DFT results

Formula; Case; Theory; ¹⁴N isotropic hyperfine coupling constant [MHz]; ¹⁴N anisotropic hyperfine constant b (A∥ = a + 2b) [MHz]; ¹⁴N nuclear quadrupole coupling constant [MHz]; Site spin magnetisation (Voronoi-cell integration) [electrons]
wurtzite AlN; Os on the Al site, charge -1, spin 1, about C3v symmetry, nucleus: N with 4 Al at 1.88 to 1.90 Å, 3.61 Å from the atom with the most spin, mean of 3 alike; PBEsol on HSE06 geometries; 1.33; 0.23; -0.12; 0.013